formula & system & theory & remark & mean bond distance of the stretching bonds [Å] \\
\hline
(101) surface of α-cristobalite SiO$_{2}$ with 4.9 Q³ silanols/nm² & band of the antisymmetric Si-O stretch of O bonded to two Si and Y (one mode per cell) at the reacting site before the step Y-O-H* + HfCl4 → Y-O-HfCl3* + HCl (earlier: YCp3 binds at O-H and loses Cp as CpH, then H2O replaces the grafted group's Cp with OH, releasing CpH (twice)), cell area 1.6 nm² & r2SCAN+rVV10 & one OH had gained or lost an atom beforehand, which the equation doesn't show & 1.638 \\